crystal & system & theory & remark & infrared intensity (per cell, field normal to the surface) [km/mol] \\
\hline
clean Si(001)-(2×1) surface & band of the antisymmetric Si-H stretch of SiH2 bonded to C and Si (one mode per cell) at the reacting site after the step Si2H6(g) → Si2H5* + H* (at the two atoms of one dimer (bare Si and bare C)), cell area 2.4 nm² & rev-vdW-DF2 & not checked against measurements; the product may have lower forms & 0.8 \\